Simulation summary

With r²SCAN+rVV10, we obtain for Sr₄GeP₄ (space group P4₂/nmc, No. 137) a Ge quadrupolar coupling constant C_Q (absolute value) of 1.46 MHz, a highest Ge NQR frequency of 0.244 MHz, an electric field gradient V_zz at P of 9.29 ×10²¹ V/m² and a η_Q(P) of 0.36.
With r²SCAN, we obtain for ZrCoZn2 (space group Pmmn) a Co quadrupolar coupling constant C_Q (absolute value) of 37.4 MHz, a highest Co NQR frequency of 7.19 MHz, an electric field gradient V_zz at Zn of 5.64 ×10²¹ V/m², a η_Q(Zn) of 0.12, a Zn quadrupolar coupling constant C_Q (absolute value) of 16.6 MHz and a highest Zn NQR frequency of 4.98 MHz.
Calculations on V₂RuPt₂ (space group C2/m, No. 12) with r²SCAN yield a Ru quadrupolar coupling constant C_Q (absolute value) of 78.6 MHz and a highest Ru NQR frequency of 21.2 MHz.
With r²SCAN+U, we obtain for LaCuFeO₄(O₂) (space group P1, No. 1) a Cu quadrupolar coupling constant C_Q (absolute value) of 61.4 MHz, a highest Cu NQR frequency of 33.2 MHz, an electric field gradient V_zz at Fe of 5.16 ×10²¹ V/m² and a η_Q(Fe) of 0.28.
Calculations on CsLiFe₂Cl₆ (space group P1, No. 1) with r²SCAN+U+rVV10 yield a Li quadrupolar coupling constant C_Q (absolute value) of 0.035 MHz and a highest Li NQR frequency of 0.018 MHz.
Calculations on Hg₄Te₂SeS (space group I4̄2m, No. 121) with r²SCAN+rVV10 yield a S quadrupolar coupling constant C_Q (absolute value) of 3.79 MHz and a highest S NQR frequency of 1.90 MHz.
Calculations on Au₃GeSb₂ (space group I4/mmm, No. 139) with r²SCAN yield a Sb quadrupolar coupling constant C_Q (absolute value) of 77.0 MHz and a highest Sb NQR frequency of 23.1 MHz.
With r²SCAN, we obtain for ScZrCu (space group C2/m, No. 12) a Zr quadrupolar coupling constant C_Q (absolute value) of 13.4 MHz, a highest Zr NQR frequency of 4.02 MHz, an electric field gradient V_zz at Cu of -2.51 ×10²¹ V/m², a η_Q(Cu) of 0.28, a Cu quadrupolar coupling constant C_Q (absolute value) of 13.3 MHz and a highest Cu NQR frequency of 6.75 MHz.
With r²SCAN, we obtain for SrLa₂P₂N₆ (space group P1̄, No. 2) a La quadrupolar coupling constant C_Q (absolute value) of 41.9 MHz, a highest La NQR frequency of 8.08 MHz, an electric field gradient V_zz at P of 10.2 ×10²¹ V/m² and a η_Q(P) of 0.30.
Calculations on K₂LiGaBi₂ (space group Ibam, No. 72) with r²SCAN+rVV10 yield a Li quadrupolar coupling constant C_Q (absolute value) of 0.058 MHz, a highest Li NQR frequency of 0.031 MHz, an electric field gradient V_zz at Ga of 1.68 ×10²¹ V/m², a η_Q(Ga) of 0.32, a Ga quadrupolar coupling constant C_Q (absolute value) of 6.94 MHz and a highest Ga NQR frequency of 3.53 MHz.
With r²SCAN+rVV10, we obtain for CaPdBi2 (space group P4/nmm) a Pd quadrupolar coupling constant C_Q (absolute value) of 51.0 MHz and a highest Pd NQR frequency of 15.3 MHz.
With r²SCAN+U, we obtain for Ba₂Cu₃O₄Cl₂ (space group I4/mmm, No. 139) an O quadrupolar coupling constant C_Q (absolute value) of 5.20 MHz, a highest O NQR frequency of 1.47 MHz, an electric field gradient V_zz at Cl of 0.94 ×10²¹ V/m², a η_Q(Cl) of 0.00, a Cl quadrupolar coupling constant C_Q (absolute value) of 1.86 MHz and a highest Cl NQR frequency of 0.931 MHz.
Calculations on Ba2Au3Ga4Bi (space group P-4m2) with r²SCAN yield a Bi quadrupolar coupling constant C_Q (absolute value) of 565 MHz and a highest Bi NQR frequency of 94.1 MHz.
Calculations on Mo2CrPd8 (space group C2/m) with r²SCAN yield a Cr quadrupolar coupling constant C_Q (absolute value) of 3.77 MHz and a highest Cr NQR frequency of 2.16 MHz.
With r²SCAN+rVV10, we obtain for Rb₂ZnSe₂ (space group Ibam, No. 72) a Zn quadrupolar coupling constant C_Q (absolute value) of 3.30 MHz, a highest Zn NQR frequency of 0.920 MHz, an electric field gradient V_zz at Se of -13.2 ×10²¹ V/m² and a η_Q(Se) of 0.13.
Calculations on brannerite-type ZnV₂O₆ (space group C2/m, No. 12) with r²SCAN yield a V quadrupolar coupling constant C_Q (absolute value) of 6.53 MHz and a highest V NQR frequency of 1.37 MHz.
Calculations on LaPd₄As₂ (space group P4₂/mnm, No. 136) with r²SCAN yield an As quadrupolar coupling constant C_Q (absolute value) of 108 MHz and a highest As NQR frequency of 58.0 MHz.
With r²SCAN+rVV10, we obtain for CaIn₂Te₄ (space group I4/m, No. 87) an In quadrupolar coupling constant C_Q (absolute value) of 39.4 MHz, a highest In NQR frequency of 6.56 MHz, an electric field gradient V_zz at Te of -33.8 ×10²¹ V/m² and a η_Q(Te) of 0.27.
Calculations on NaLi₂PdF₈ (space group P2/m, No. 10) with r²SCAN yield a Li quadrupolar coupling constant C_Q (absolute value) of 0.040 MHz and a highest Li NQR frequency of 0.021 MHz.
With r²SCAN+rVV10, we obtain for C₁₂H₁₂Cl₂CuN₄O₁₀ (space group P1̄, No. 2) a Cl quadrupolar coupling constant C_Q (absolute value) of 1.58 MHz and a highest Cl NQR frequency of 0.883 MHz.
With r²SCAN, we obtain for Fe14CoGa (space group Cmmm) a Ga quadrupolar coupling constant C_Q (absolute value) of 6.61 MHz and a highest Ga NQR frequency of 3.56 MHz.
Calculations on C₂₂H₁₈Cl₂N₂Pd (space group P1̄, No. 2) with r²SCAN+rVV10 yield a Cl quadrupolar coupling constant C_Q (absolute value) of 36.9 MHz and a highest Cl NQR frequency of 18.5 MHz.
With r²SCAN, we obtain for CoNiPt6 (space group P4/mmm) a Ni quadrupolar coupling constant C_Q (absolute value) of 28.6 MHz and a highest Ni NQR frequency of 14.3 MHz.
With r²SCAN+rVV10, we obtain for Rb₂Sr₂NpS₆ (space group C2/m, No. 12) a Sr quadrupolar coupling constant C_Q (absolute value) of 25.6 MHz and a highest Sr NQR frequency of 4.26 MHz.
With r²SCAN+rVV10, we obtain for Ta3SI7 (space group P3m1) a S quadrupolar coupling constant C_Q (absolute value) of 2.98 MHz and a highest S NQR frequency of 1.49 MHz.
Calculations on RbSm₂CuS₄ (space group Cmcm, No. 63) with r²SCAN yield a Cu quadrupolar coupling constant C_Q (absolute value) of 13.3 MHz and a highest Cu NQR frequency of 7.08 MHz.
With r²SCAN, we obtain for MgHf₂Co₃ (space group P4/mmm, No. 123) a Hf quadrupolar coupling constant C_Q (absolute value) of 414 MHz and a highest Hf NQR frequency of 88.6 MHz.
Calculations on CuHg2AlSe4 (space group I-4) with r²SCAN+rVV10 yield an Al quadrupolar coupling constant C_Q (absolute value) of 0.918 MHz, a highest Al NQR frequency of 0.275 MHz, an electric field gradient V_zz at Se of -8.25 ×10²¹ V/m² and a η_Q(Se) of 0.18.
With r²SCAN, we obtain for Hf₂PdSb₃ (space group P4̄m2, No. 115) a Pd quadrupolar coupling constant C_Q (absolute value) of 145 MHz and a highest Pd NQR frequency of 43.6 MHz.
Calculations on Zr₃Mn₂Ga (space group P4/mmm, No. 123) with r²SCAN yield a Ga quadrupolar coupling constant C_Q (absolute value) of 30.6 MHz and a highest Ga NQR frequency of 15.3 MHz.
Calculations on Y₃Mg₃PdCuZn (space group P6̄, No. 174) with r²SCAN yield a Cu quadrupolar coupling constant C_Q (absolute value) of 4.95 MHz, a highest Cu NQR frequency of 2.48 MHz, an electric field gradient V_zz at Zn of 2.01 ×10²¹ V/m², a η_Q(Zn) of 0.00, a Zn quadrupolar coupling constant C_Q (absolute value) of 5.94 MHz and a highest Zn NQR frequency of 1.78 MHz.
Calculations on MnCuAs (space group Pnma) with r²SCAN yield a Cu quadrupolar coupling constant C_Q (absolute value) of 2.86 MHz, a highest Cu NQR frequency of 1.45 MHz, an electric field gradient V_zz at As of 4.82 ×10²¹ V/m², a η_Q(As) of 0.53, an As quadrupolar coupling constant C_Q (absolute value) of 36.2 MHz and a highest As NQR frequency of 18.9 MHz.